Formula & Space group & Case & Functional & Remark & Result \\
\hline
IrPd$_{5}$ & C2/m, no. 12 & lattice fixed to that of IrNi$_{5}$ & r2SCAN-L & - & density of states within about 0.2 eV of the Fermi level 1.151 states/eV per atom \\
Hf$_{2}$Ti$_{4}$AuSb & Pm, no. 6 & - & HSE06 & - & density of states within about 0.2 eV of the Fermi level 0.616 states/eV per atom \\
LiCe$_{2}$RuO$_{6}$ & C2/m, no. 12 & - & PBEsol & - & density of states within about 0.2 eV of the Fermi level 0.522 states/eV per atom; spin polarisation near the Fermi level -84.31 %; largest spin moment on one atom 0.814 μB \\
In2Al3N4P & I-4m2 & on the lattice of Ga2Al3N4P & r²SCAN & - & density of states within about 0.2 eV of the Fermi level 0.031 states/eV per atom \\
CmO$_{2}$ & Fm$\bar{3}$m, no. 225 & -1.5% equibiaxial strain in (111), other strain components zero & r²SCAN & doubtful & density of states within about 0.2 eV of the Fermi level 0.572 states/eV per atom; mean Fermi velocity 2.028 10⁵ m/s; spin polarisation near the Fermi level 100 % \\
Pd3S & Cmcm & -2% biaxial strain in the (010) plane & r²SCAN & - & density of states within about 0.2 eV of the Fermi level 0.317 states/eV per atom; energy relative to the unstrained cell 6.616 meV/atom; mean in-plane stress, positive in tension -3.475 GPa \\
Ge$_{2}$Sn$_{3}$C$_{3}$ & Pm, no. 6 & uniaxially strained by -0.75% along [100] & rVV10 & - & density of states within about 0.2 eV of the Fermi level 0.059 states/eV per atom \\
Ta$_{5}$RuGe$_{2}$ & P$\bar{4}$m2, no. 115 & lattice fixed to that of V$_{5}$RuGe$_{2}$ & PBEsol & - & density of states within about 0.2 eV of the Fermi level 0.313 states/eV per atom \\
L12-ordered CoPt$_{3}$ & - & uniaxially strained by +1.5% along [110] & BEEF-vdW & doubtful & density of states within about 0.2 eV of the Fermi level 1.393 states/eV per atom; mean Fermi velocity 3.048 10⁵ m/s; spin polarisation near the Fermi level -40.67 %; energy relative to the unstrained cell 2.253 meV/atom \\
LiAgInTaTe$_{4}$ & P222, no. 16 & - & PBEsol & - & density of states within about 0.2 eV of the Fermi level 0.556 states/eV per atom \\
RuNi$_{3}$Ge$_{2}$Si$_{2}$ & Amm2, no. 38 & uniaxially strained by -1% along [010] & r²SCAN & - & density of states within about 0.2 eV of the Fermi level 0.196 states/eV per atom; energy relative to the unstrained cell 0.280 meV/atom; uniaxial stress, positive in tension -0.481 GPa \\
FeZn$_{2}$Al$_{6}$ & P$\bar{6}$2m, no. 189 & +1% equibiaxial strain in (0001), other strain components zero & rMS-RPBEl & - & density of states within about 0.2 eV of the Fermi level 0.406 states/eV per atom \\
FeIr$_{6}$Cu & P4/mmm, no. 123 & uniaxially strained by -1.2% along [110] & r²SCAN & - & density of states within about 0.2 eV of the Fermi level 1.008 states/eV per atom; spin polarisation near the Fermi level 0.93 %; largest spin moment on one atom 3.215 μB; energy relative to the unstrained cell 2.463 meV/atom; uniaxial stress, positive in tension -4.790 GPa \\
B$_{5}$N$_{4}$Sb & Imm2, no. 44 & - & PBEsol & - & density of states within about 0.2 eV of the Fermi level 0.186 states/eV per atom \\
ordered LaNiSn$_{0.5}$Si$_{0.5}$As & P4mm, no. 99 & under biaxial strain of +1% in the (001) plane & r2SCAN+SOC & - & density of states within about 0.2 eV of the Fermi level 0.577 states/eV per atom \\
WInO$_{4}$ & Cmmm, no. 65 & uniaxially strained by +2% along [010] & PBEsol & - & density of states within about 0.2 eV of the Fermi level 0.229 states/eV per atom; energy relative to the unstrained cell 3.602 meV/atom; uniaxial stress, positive in tension 4.923 GPa \\